Task: estimate the DFT-r2SCAN result for Ni-for-Si substitution at the coherent TiSi2(C54)(001)/O-terminated SiO2(α-quartz)(0001) interface (substituting on the most compressed Si site, one solute atom per 0.59 nm², matched at 1:1 surface cells, rotated by 0.1°, SiO2 strained by -2.9% and -3.4%, with a the shortest axis and c the longest) (remark: not checked against measurements; an idealized interface, with no sites tried inside the SiO2).
Answer: impurity segregation energy with respect to a substitutional lattice site in bulk TiSi2 (negative if bound) -1.35 eV

Q: What does DFT-PBEsol give for Mg substituting for Si at the (113) twin boundary in C54 TiSi2 (one solute atom per 0.72 nm², with a the shortest axis and c the longest) (remark: not checked against measurements)?
A: The segregation energy at the most stable site, relative to a substitutional site in bulk TiSi2 (negative = favorable segregation) is -1.57 eV.

Q: What does RPBE give for Ru substituting for Si at the coincidence interface of C54 TiSi2(001) with Ru(0001) (0.79 nm² of interface per impurity atom, 1:3 surface cell coincidence, in-plane misorientation 29.9°, Ru slab strained by 2% and 1.4%, a axis shortest and c axis longest) (remark: not checked against measurements; an idealized interface, with no sites tried inside the Ru)?
A: The segregation energy at the most stable site, relative to a substitutional site in bulk TiSi2 (negative = favorable segregation) is -0.83 eV.

Q: What does DFT-r2SCAN give for the C54 TiSi2(001)/wurtzite AlN(000-1) (N-terminated) coincidence interface with B at a substitutional Si site (Si-site substitutional, d = 0.8 Å from the interface plane, solute density 1 per 0.79 nm², commensurate at 4:9 surface cells, rotated through 0.1°, AlN lattice strained by 2.5% and 1.9%, axes labelled so a < b < c) (remark: not checked against measurements; an idealized interface, with no sites tried inside the AlN; a lower, rearranged form isn't counted)?
A: The impurity segregation energy with respect to a substitutional lattice site in bulk TiSi2 (negative if bound) is -0.99 eV.

Q: What does RPBE give for the Ti→S substitution at the coincident-site-lattice interface of C54 TiSi2(001) and TiN(111) with N termination (interfacial area of 1.38 nm² per solute, 7:19 surface-cell matching, rotated 4.2°, strains of -3.1% and -3.6% applied to TiN, a the shortest and c the longest lattice axis) (remark: not checked against measurements; an idealized interface, with no sites tried inside the TiN; may depend strongly on the coverage; the solute relaxes over 1 Å off that site)?
A: The segregation energy at the most stable site, relative to a substitutional site in bulk TiSi2 (negative = favorable segregation) is -2.07 eV.

Q: What does DFT-r2SCAN give for Cl substituting for Si at the coincidence interface of C54 TiSi2(001) with bcc Ta(110) (substituting for Si 3.2 Å from the interface plane, one solute atom per 1.18 nm², matched at 6:15 surface cells, rotated by 10.7°, Ta strained by 1.6% and 0.2%, with a the shortest axis and c the longest) (remark: not checked against measurements; an idealized interface, with no sites tried inside the Ta)?
A: The impurity segregation energy with respect to a substitutional lattice site in bulk TiSi2 (negative if bound) is -0.82 eV.

Task: estimate the DFT-r2SCAN result for W substituting for Si at the coincidence interface of C54 TiSi2(001) with Si-terminated 3C-SiC(111) (substituting for Si 0.7 Å from the interface plane, one solute atom per 0.59 nm², matched at 3:7 surface cells, rotated by 10.7°, SiC strained by 1.6% and 1%, with a the shortest axis and c the longest) (remark: not checked against measurements; an idealized interface, with no sites tried inside the SiC; the solute relaxes over 1 Å off that site).
Answer: impurity segregation energy with respect to a substitutional lattice site in bulk TiSi2 (negative if bound) -1.15 eV